We ran r2SCAN on orthorhombic Ce-Fe-Al compound CeFe2Al10 (No. 63) and found that its E_form is -0.30 eV/atom.
When tetragonal CaZn2Ge2 (calcium zinc germanide) (No. 139) is calculated with r2SCAN, the E_form is -0.37 eV/atom.
When monoclinic Fe2Ti2O7 (iron titanium oxide) (No. 12) is calculated with r²SCAN+U, the E_form is -2.48 eV/atom.
We ran r2SCAN on CrB-type ScSi (Cmcm) and found that its E_form is -0.87 eV/atom.
When Tm5Ir19P12 (P-62m) is calculated with r2SCAN, the E_form is -0.89 eV/atom.
We ran r²SCAN+U on rhombohedral CoPtF6 (cobalt platinum fluoride) (No. 148) and found that its E_form is -1.89 eV/atom.
We ran r²SCAN+D4 on C2Te2F6 (P21/c) and found that its E_form is -1.28 eV/atom.
When monoclinic Ba2Ni5Ge4 (barium nickel germanide) (No. 12) is calculated with r2SCAN, the E_form is -0.47 eV/atom.
We ran r2SCAN on monoclinic Ni2Ta8O15 (nickel tantalum oxide) (No. 15) and found that its E_form is -2.35 eV/atom.
We ran r2SCAN on cubic Fe-Cd compound Fe2Cd (No. 227) and found that its E_form is 0.25 eV/atom.
We ran r²SCAN+rVV10 on orthorhombic copper zinc silicon sulfide (No. 31) and found that its E_form is -0.68 eV/atom.
When orthorhombic Hf3SiC (No. 63) is calculated with r2SCAN, the E_form is -0.87 eV/atom.
We ran r2SCAN on Th3OsC3 (P4/mmm) and found that its E_form is -0.33 eV/atom.
We ran r2SCAN on monoclinic TiNb5C6 (titanium niobium carbide) (No. 12) and found that its E_form is -0.71 eV/atom.
When monoclinic PdTe5 (palladium telluride) (No. 10) is calculated with r2SCAN, the E_form is -0.13 eV/atom.
We ran r2SCAN on orthorhombic Mn-Fe-Co compound Mn4FeCo3 (No. 71) and found that its E_form is -0.17 eV/atom.
We ran r²SCAN+U on monoclinic AgMnAs2O7 (No. 14) and found that its E_form is -1.40 eV/atom.
We ran r2SCAN on TaCo2B2 (C2/m) and found that its E_form is -0.40 eV/atom.
We ran r2SCAN on LuSc3Mn4Si4 (Pm) and found that its E_form is -0.67 eV/atom.
We ran r²SCAN+U on AgVTeO6 (P-31c) and found that its E_form is -1.40 eV/atom.
When orthorhombic Ba5Sb4 (barium antimonide) (No. 64) is calculated with r2SCAN, the E_form is -1.31 eV/atom.
We ran r²SCAN+rVV10 on orthorhombic GaSiAs (No. 44) and found that its E_form is -0.24 eV/atom.
We ran r2SCAN on triclinic BaNdEuNbO6 (No. 2) and found that its E_form is -3.28 eV/atom.
When SrZrNi2As2 (P63/mmc) is calculated with r²SCAN+rVV10, the E_form is -0.96 eV/atom.
When orthorhombic V-Al compound VAl (No. 65) is calculated with r2SCAN, the E_form is -0.31 eV/atom.
We ran r2SCAN on Y3Ir2Si3 (Cmcm) and found that its E_form is -1.07 eV/atom.
We ran r2SCAN on tetragonal zircon BVO and found that its E_form is -2.12 eV/atom.
We ran r2SCAN on trigonal Mg3Se2S (No. 164) and found that its E_form is -1.52 eV/atom.
When orthorhombic BaAg2Cl6 (barium silver chloride) (No. 71) is calculated with r²SCAN+rVV10, the E_form is -1.37 eV/atom.
When trigonal TeSe (No. 152) is calculated with r²SCAN+rVV10, the E_form is -0.02 eV/atom.
We ran HSE06 on tetragonal Ag2CdSiTe4 (No. 121) and found that its E_form is -0.28 eV/atom.
When orthorhombic SrCaTi2O6 (strontium calcium titanium oxide) (No. 63) is calculated with r2SCAN, the E_form is -3.44 eV/atom.